Computed values

compound & system & functional & remark & stable charge with the Fermi level at the VBM of monolayer MoS2 [e] & stable charge with the Fermi level at the CBM of monolayer MoS2 [e] \\
\hline
Mo_Al defect near the amorphous Al$_2$O$_3$/1L MoS$_2$ interface & within a-Al$_2$O$_3$, 5.0 Å beyond interface 1, first shell of 4 O & HISS & one site in one model; shallow levels aren't counted; includes a wider rearrangement of the stack & 2 & 1 \\